First-principles data

compound	symmetry	case	functional	bulk value of the shortest Ti bond length [Å]	q_Löwdin(Ti), bulk [e]
Ag	Fm3̄m, no. 225	titanium replacing silver at the pure edge (1/2)⟨110⟩ dislocation, b = 1/2⟨110⟩, line direction ⟨112⟩, slip plane (111), defect spacing of 9.9 Å along the line	DFT-PBEsol	2.85	0.12